First-principles data

[HSE06 on r2SCAN geometries] amorphous Ga-Zn oxide (Ga:Zn = 1:5), Zn atom (bonded to 4 O at 1.91 to 2.09 Å), defect-free, quenched sample 4 (remark: such values missed their lab check; a learned potential made the glass): ⁶⁷Zn quadrupole coupling C_Q (eQV_zz/h) = 27.4 MHz
[PBE0-D3(BJ)/SMD//B3LYP-D4] the aqueous cleavage of the Ge-Si bond of GeH2(SiH3)-SiH3 (a cluster model of SiGe) by HF, no further explicit waters, etchant at 1 mol/L, direct path with no adduct (remark: this method missed its lab check; ωB97M-V's barriers for Ge and SiGe are far above those from measured etch rates): Δ‡G at 25 °C (greatest increase from the reactants or any preceding local minimum) = 197.4 kJ mol⁻¹, base-10 logarithm of the per-bond Eyring rate in s⁻¹ at 25 °C and an etchant concentration of 1 mol L⁻¹ = -21.8
[r2SCAN on HSE06 geometries] ZB InP, Pt_{In}, charge +1, spin 1, about Cs symmetry, nucleus: P with 1 Pt at 2.32 Å and 3 In at 2.61 to 2.64 Å, 2.32 Å from the atom with the most spin (remark: the ground state is unsure; rough, as it's sensitive to the k-mesh; the isotropic part lacks core polarization): isotropic hfcc a(³¹P) = 23.4 MHz, anisotropic part of the ³¹P hyperfine tensor, (A∥ − a_iso)/2 = -8.82 MHz
[r2SCAN+rVV10] polar Pca2₁ phase of HfO2 with 6.25 cat.% Y and H on 3.12% of anion sites, cell and ions relaxed to zero stress, single Hf30Y2O62H2 SQS cell: mean Y charge state from Bader partitioning, positive for electron loss = 2.23 e, mean Hf charge state from Bader partitioning, positive for electron loss = 2.73 e, mean O charge state from Bader partitioning, positive for electron loss = -1.37 e, mean H charge state from Bader partitioning, positive for electron loss = -0.66 e